Calculated properties

* Bi2Si2O7 in C2/m, at a pressure of 3 GPa: r2SCAN+D3(BJ)-ATM volume 13.3 Å³/atom
* Mg3HgSe4 in P-43m, +1.6% biaxial strain in the (111) plane: PBEsol+D3(BJ) volume 27.1 Å³/atom
* GaAsO4 in Cmmm: vdW-DF-cx directionally averaged hole effective mass (harmonic mean) 1.292 m_0
* BaSb2O4 in R-3m: rMGGAC directionally averaged hole effective mass (harmonic mean) 1.504 m_0
* SrAlN in P4/nmm: r2SCAN+SOC D(E) averaged from about 0.2 eV below to about 0.2 eV above EF 0.174 states/eV per atom
* Ti2Mo2Rh in I4/mmm: DFT (PBEsol) formation energy from the elements -0.48 eV per atom
* LiYS2 in I4_1/amd, biaxially strained by +1.6% in the (001) plane: DFT-LDA strain-induced change in total energy 5.477 meV atom⁻¹, mean in-plane normal stress in the tension-positive convention 2.828 GPa
* ZnO in R3m: DFT (PBEsol) calculated electronic band gap 0.68 eV [measured: ZnO (phase not stated): band gap = 3.35 eV (bulk literature value)]
* SrLi2S2 in P-3m1: DFT (r2SCAN) directionally averaged hole effective mass (harmonic mean) 0.672 m_0
* Na2Cd2SSe2 in C2/m: DFT (PBEsol) (remark: doubtful) direction-averaged optical dielectric constant 5.625, directionally averaged long-wavelength refractive index 2.372
* Pd2Tl3 in P-3m1, biaxially strained by -2.4% in the (10-10) plane: PET-OMat-S (machine-learned potential) lowest zone-center optical phonon frequency (negative if imaginary) 42.27 cm⁻¹
* Ru2ZrGe in P4/mmm: r2SCAN+D3(BJ) (remark: doubtful: the cell and its end members may not have kept one structure) enthalpy of mixing ΔH_mix from the Pm-3m end members RuGe and RuZr -125.4 meV atom⁻¹
* NbVN2 in Imm2: WC D(E) averaged from about 0.2 eV below to about 0.2 eV above EF 0.159 states/eV per atom, average band velocity magnitude at EF 2.656 10⁵ m/s
* AuCuIn2Te4 in I-4: BEEF-vdW formation energy from the elements -0.24 eV per atom
* Ca2NF in Fd-3m: PET-MAD-S 1.6 (machine-learned potential) formation energy from the elements -2.28 eV per atom
* HfNi2P2 in I4/mmm: WC volume 12.7 Å³/atom
* GeSi2 in P-3m1, biaxially strained by +0.5% in the (0001) plane: WC strain-induced change in total energy 0.636 meV atom⁻¹, mean in-plane normal stress in the tension-positive convention 0.999 GPa
* WRh in P4/mmm: DFT (PBEsol) (remark: without LO-TO splitting) top zone-centre optical mode 187 cm⁻¹
* marcasite FeTe2 in Pnnm, at 4.5 GPa: PBEsol+DMFT maximum dynamically screened moment of a d shell in the paramagnetic state 0.024 Bohr magnetons, largest unscreened (instantaneous) d-shell local moment 1.540 Bohr magnetons
* CsN3 in P4/mmm: DFT (r2SCAN) volume 22.8 Å³/atom
* BiSbSSe2 in P3m1, at the lattice parameters of InSbSSe2: optPBE-vdW lowest zone-center optical phonon frequency (negative if imaginary) 47.70 cm⁻¹
* Sr2YSbO6 in C2/m: DFT (PBEsol) calculated electronic band gap 3.85 eV
* BaRhGa3 in I4mm: DFT (PBEsol) ab-plane ρ × λ 9.869 10⁻¹⁶ Ω m², c-axis resistivity–mean free path product 22.98 10⁻¹⁶ Ω m², ν_VRH 0.335, isotropic aggregate VP 3.769 km s⁻¹, transverse acoustic velocity vT in polycrystalline form 1.879 km s⁻¹, Debye temperature from elastic constants 227.7 K
* Fe3Pb in P6_3/mmc: DFT (PBEsol) net magnetic moment μ 1.77 μB per atom
* Ag2SrO2 in C2/c: DFT (r2SCAN) (remark: doubtful) directionally averaged hole effective mass (harmonic mean) 0.581 m_0, highest zone-center phonon frequency of the computed cell 537.8 cm⁻¹
* Co3Si in Pm-3m, ε_biax = +1.5% in the (111) plane, all other strains zero: TPSS D(E) averaged from about 0.2 eV below to about 0.2 eV above EF 1.358 states/eV per atom, average band velocity magnitude at EF 1.683 10⁵ m/s, spin polarisation near the Fermi level -78.06 %, largest atomic spin magnetic moment 1.093 Bohr magnetons
* PdAu in R-3m: HISS D(E) averaged from about 0.4 eV below to about 0.4 eV above EF 0.423 states/eV per atom
* In3As2Sb in Imm2: DFT (PBEsol) formation energy from the elements -0.14 eV per atom
* NaLa2TaS2O4 in P1: DFT (PBEsol) total (electronic + ionic) dielectric constant 21.2
* IrAlCu6 in P4/mmm: MS-B86bl D(E) averaged from about 0.2 eV below to about 0.2 eV above EF 0.266 states/eV per atom
* MgLa2Zn in P4/mmm: DFT (PBEsol) volume 27.3 Å³/atom
* wurtzite CdSe in P63mc, at 2 GPa: hybrid DFT (HSE06) calculated direct gap Eg,dir 1.652 eV [measured: CdSe (P63mc): band gap = 1.75 eV (n-type)]